Calculated properties

We ran r2SCAN on a Si dangling bond (backed by three O) with added NH2 near the interface of SiO2 on Si0.75Ge0.25(110) strained to Si (4.3 Å into the a-SiO₂ from interface 2) (remark: one site in one model; shallow levels aren't counted; a lower structure may be missing) and found that its stable charge across the gap of Si0.75Ge0.25 is 0.00 e.